DFT results

| formula | symmetry | system | method | remark | result |
|---|---|---|---|---|---|
| potassium sodium gallium arsenide K2NaGaAs2 | Ibam, no. 72 | -1% biaxial strain in the (001) plane | PBEsol | doubtful | hole conductivity effective mass (directional harmonic mean) 0.360 m_e |
| tin tungsten oxide SnWO5 | Pm, no. 6 | -3.6% uniaxial strain along [001], other dimensions held | PBE | doubtful | hole conductivity effective mass (directional harmonic mean) 2.215 m_e; E_strained − E_unstrained 10.50 meV per atom |
| magnesium cadmium mercury telluride Mg2Cd3HgTe6 | Cm, no. 8 | - | PBE | - | hole conductivity effective mass (directional harmonic mean) 0.206 m_e |
| SnGeSSe | Pm, no. 6 | +2% biaxial strain in the (001) plane, other dimensions held | rev-vdW-DF2 | - | hole conductivity effective mass (directional harmonic mean) 0.502 m_e; E_strained − E_unstrained 4.833 meV per atom; average in-plane stress (σxx + σyy)/2 (tensile > 0) 1.619 GPa |
| lanthanum scandium tantalum oxide La2ScTaO7 | Cmmm, no. 65 | - | RPBE | - | hole conductivity effective mass (directional harmonic mean) 1.492 m_e |
| TiLi4CO6 | C2, no. 5 | -3% biaxial strain in the (001) plane | PBEsol | doubtful | hole conductivity effective mass (directional harmonic mean) 2.317 m_e |
| MgZn4O5 | Cm | -3.6% biaxial strain in the (100) plane | PBE | doubtful: the differences between the cells may be largely numerical noise or rounding | hole conductivity effective mass (directional harmonic mean) 0.538 m_e |
| InSc3S3Se3 | R3m, no. 160 | - | LDA | - | hole conductivity effective mass (directional harmonic mean) 0.565 m_e |
| PbRbI2Br | Pmmm, no. 47 | at 1.5 GPa | r2SCAN | - | hole conductivity effective mass (directional harmonic mean) 0.369 m_e |
| lanthanum yttrium aluminum oxide LaYAl2O6 | R32, no. 155 | -1.5% biaxial strain in the (0001) plane | PBE | - | hole conductivity effective mass (directional harmonic mean) 1.662 m_e; E_strained − E_unstrained 7.231 meV per atom; average in-plane stress (σxx + σyy)/2 (tensile > 0) -7.001 GPa |
| defect chalcopyrite Ga2HgS4 | I-4, no. 82 | - | SCAN | - | hole conductivity effective mass (directional harmonic mean) 0.450 m_e |
| SnGeSi2O8 | Imm2 | +1.5% uniaxial strain along [010], other dimensions held | optB88-vdW | - | hole conductivity effective mass (directional harmonic mean) 1.518 m_e; E_strained − E_unstrained 2.651 meV per atom; applied uniaxial stress (σ > 0 for tension) 5.734 GPa |
| stishovite (SiO2) | - | - | LDA | - | hole conductivity effective mass (directional harmonic mean) 1.253 m_e |
| cubic PbCsF3 | Pm-3m, no. 221 | - | LDA | - | hole conductivity effective mass (directional harmonic mean) 0.324 m_e |
| tetragonal BaO2 | I4/mmm, no. 139 | +1% uniaxial strain along [100] | optB88-vdW | - | hole conductivity effective mass (directional harmonic mean) 3.022 m_e; E_strained − E_unstrained 0.546 meV per atom; applied uniaxial stress (σ > 0 for tension) 1.007 GPa |
| Sr2SnS4 | Ama2 | - | PBEsol | - | hole conductivity effective mass (directional harmonic mean) 1.385 m_e |